La7HoAg8O16 (P-1, no. 2), (123) surface plane; r²SCAN; γ_surf: 0.58 J/m²
Zn3TeS2 (Cmc21); HSE; heat of formation: -0.82 eV/atom
Pd, (331) surface plane; r2SCAN+rVV10; γ_surf: 2.14 J/m²; vs experiment: Pd (fcc, Fm-3m): mean surface energy 2.1 J/m²
ordered TiGe0.5Si1.5 (C2221, no. 20), B in an interstitial position (B_{i}); r²SCAN; binding energy of a single interstitial B atom: -0.96 eV; relaxation volume of one B interstitial: 5.2 Å³; change in total magnetic moment of the cell on adding one B atom: 0.00 Bohr magnetons
Y6ZnBi2 (P-62m, no. 189); r²SCAN; shear modulus: 33 GPa; modulus of elasticity: 84 GPa
ordered PbZr0.4Ti0.6O3 (Pmm2, no. 25), Li in an interstitial position (Li_{i}); the study of a defect (r2SCAN, against HSE06's band edges, with one trapped carrier's self-interaction removed); ΔEf of the defect at midgap under optimal growth conditions for its formation: 0.63 eV; interstitial formation energy at mid-gap (elemental reference): -1.63 eV
MgCoGe2O6 (C2/c, no. 15); r²SCAN; heat of formation: -1.94 eV/atom
Mg9Ge5 (P63/m); HSE; computed band-gap energy: 0.12 eV
La3O3Se (C2/m, no. 12); r2SCAN+rVV10; calculated density: 6.12 g cm⁻³; energy relative to competing phases: 70 meV per atom; crystal binding energy relative to isolated atoms: 6.69 eV/atom; electronic density of states at the Fermi level N(EF): 0.13 per eV per atom
BiAsTe3 (P21/m, no. 11), (10-1) surface plane; r2SCAN+rVV10; ionization energy: 5.16 eV
Ag2MoBr6 (R-3); r2SCAN+rVV10; max. atomic moment: 1.78 Bohr magnetons; spontaneous magnetization: 0.10 T; lowest energy among non-FM spin configurations, referenced to FM: 33 meV per magnetic atom
SrZr3N4 (I4/mmm, no. 139), (100) surface plane; r²SCAN; DFT-r2SCAN CH3 adsorption energy: -0.22 eV
Li4Fe3GaO8 (P-4m2, no. 115); r2SCAN+U+rVV10; volume: 8.8 Å³/atom
Hf2BiN (P63/mmc, no. 194); r²SCAN; calculated density: 13.70 g cm⁻³; energy relative to competing phases: 212 meV per atom; crystal binding energy relative to isolated atoms: 5.82 eV/atom; electronic density of states at the Fermi level N(EF): 0.40 per eV per atom
3R-TaS2 (R3m, no. 160), (0001) surface plane; r2SCAN+rVV10; γ_surf: 0.19 J/m²
Fe5Sn (C2/m, no. 12), (31-1) surface plane; r²SCAN; γ_surf: 1.94 J/m²